{"compound": "Zr4BeSiB6", "space_group": "P-6m2", "method": "DFT (r2SCAN)", "density [g/cm³]": 5.71, "cohesive energy [eV/atom]": 6.51, "states at Fermi level [per eV per atom]": 0.117}
{"compound": "Cs2PtI6 (cesium hexaiodoplatinate(IV))", "space_group": "Fm-3m", "method": "r2SCAN+rVV10", "net moment [μB/atom]": 0.00}
{"compound": "Re2AgB3", "space_group": "P-3m1", "method": "DFT (PBEsol)", "energy of formation [eV/atom]": -0.31}
{"compound": "NaGeB3", "space_group": "R-3m", "method": "DFT (r2SCAN)", "calculated band gap [eV]": 2.83}
{"compound": "Na2AgPS4", "space_group": "I-4", "method": "r2SCAN with the gap of HSE06, with independent particles", "film's extinction coefficient k at 193 nm": 1.39, "film's refractive index n at 193 nm": 2.31}
{"compound": "La2Ti4O11", "space_group": "P321", "method": "DFT (r2SCAN)", "volume [Å³/atom]": 11.7}
{"compound": "Na8(NO3)6(O2)", "space_group": "R-3", "method": "hybrid DFT (HSE06)", "calculated least direct gap [eV]": 3.35}
{"compound": "ScRhO3", "space_group": "R3c", "system": "temperature: 300, grain: 20, mass of: Sc, mass: 102.9", "method": "Boltzmann equation in r2SCAN, with Sc's mass set to 102.9", "mean lattice thermal conductivity in grains of 20 nm at 300 K by the Boltzmann equation in r2SCAN, with one element's mass changed [W/(m K)]": 5.89}
{"compound": "RuOsBe2Ge2", "space_group": "P4mm", "system": "temperature: 300", "method": "DFT (r2SCAN)", "lattice thermal conductivity in its best direction at 300 K by the Boltzmann equation in r2SCAN [W/(m K)]": 23.04, "mean lattice thermal conductivity with one isotope of each element at 300 K by the Boltzmann equation in r2SCAN [W/(m K)]": 23.19, "share of the heat-carrying phonons' scattering that is by four-phonon collisions at 300 K by the Boltzmann equation in r2SCAN [%]": 7.8, "free path beyond which half of the heat is carried at 300 K by the Boltzmann equation in r2SCAN [nm]": 48.6, "lattice thermal conductivity along a at 300 K by the Boltzmann equation in r2SCAN [W/(m K)]": 23.04, "lattice thermal conductivity along b at 300 K by the Boltzmann equation in r2SCAN [W/(m K)]": 23.04}
{"compound": "Fe9AsTe7", "space_group": "P4mm", "method": "DFT (r2SCAN)", "shear modulus [GPa]": 17, "Young's modulus [GPa]": 41}
{"compound": "gamma-Nb4N3", "space_group": "I4/mmm", "method": "linear response in r2SCAN", "electron-phonon coupling λ": 0.88}
{"compound": "TiPdPb", "space_group": "P-4m2", "method": "DFT (r2SCAN)", "volume [Å³/atom]": 20.5}
{"compound": "NdOF (neodymium oxide fluoride)", "space_group": "Pnma", "observed": "NdOF (phase not stated): density 6.69 g/cm³", "method": "r2SCAN+rVV10", "density [g/cm³]": 7.22, "energy above competing phases [meV/atom]": 22}
{"compound": "Sc4As3Te", "space_group": "P63/mmc", "system": "(0001) surface", "method": "DFT (r2SCAN)", "surface energy [J/m2]": 0.99}
{"compound": "Ge3W4S11", "space_group": "P-3", "method": "r2SCAN+rVV10, without spin-orbit coupling, averaged at 300 K, over all directions", "mean hole mass [mₑ]": 0.74}
{"compound": "Nb3Bi", "space_group": "Pm-3n", "method": "DFT (PBEsol)", "density [g/cm³]": 10.82, "energy above competing phases [meV/atom]": -6, "states at Fermi level [per eV per atom]": 0.33}
{"compound": "CaYbCdSb2", "space_group": "Cmc21", "method": "r2SCAN+rVV10", "energy of formation [eV/atom]": -0.92}
{"compound": "Mo2Tc(105) surface", "space_group": "I4/mmm", "method": "r2SCAN+rVV10", "work function [eV]": 4.39}
{"compound": "ZnH2", "space_group": "P42/mnm", "system": "(301) surface", "method": "DFT (r2SCAN)", "remark": "perhaps lowered by a distortion", "surface energy [J/m2]": 0.29}
{"compound": "ReP3(011) surface", "space_group": "Pnma", "method": "DFT (r2SCAN)", "surface energy [J/m2]": 1.26}
{"compound": "La4Y2O9", "space_group": "C2/m", "method": "DFT (r2SCAN)", "density [g/cm³]": 6.10, "cohesive energy [eV/atom]": 7.03}
{"compound": "SrCuSi", "space_group": "P63/mmc", "method": "DFT (r2SCAN)", "volume [Å³/atom]": 22.6}
{"compound": "CdRh2O4", "space_group": "Fd-3m", "method": "DFT (r2SCAN)", "calculated least direct gap [eV]": 1.26}
{"compound": "Si16BC14N(12-1) surface", "space_group": "P1", "method": "DFT (r2SCAN)", "remark": "may be polar", "surface energy [J/m2]": 3.06}
{"compound": "ordered Cd0.5Zn0.5Sb2", "space_group": "F222", "method": "hybrid DFT (HSE06)", "calculated least direct gap [eV]": 0.59}
{"compound": "Sc5Zr2NbP8", "space_group": "R3m", "method": "DFT (r2SCAN)", "volume [Å³/atom]": 18.3}
{"compound": "Ca5(BO3)3F(010) surface", "space_group": "Cm", "method": "DFT (r2SCAN)", "surface energy [J/m2]": 1.97}
{"compound": "Ba2Pd3O8", "space_group": "R-3m", "method": "DFT (r2SCAN)", "volume [Å³/atom]": 15.2}
{"compound": "BaBe8As2P4(001) surface", "space_group": "Immm", "method": "r2SCAN+rVV10", "work function [eV]": 1.97}
{"compound": "KIr4O8", "space_group": "I4/m", "system": "(110) surface", "method": "DFT (PBEsol)", "surface energy [J/m2]": 1.17}
{"compound": "Ba2MnO4", "space_group": "I4/mmm", "method": "r2SCAN+U", "density [g/cm³]": 6.38, "energy above competing phases [meV/atom]": 27}
{"compound": "Cu2Ti3O8", "space_group": "C2/m", "method": "r2SCAN+U", "free path beyond which half of the heat is carried at 300 K by the Boltzmann equation in r2SCAN+U [nm]": 14.7, "share of the heat-carrying phonons' scattering that is by four-phonon collisions at 300 K by the Boltzmann equation in r2SCAN+U [%]": 12.1}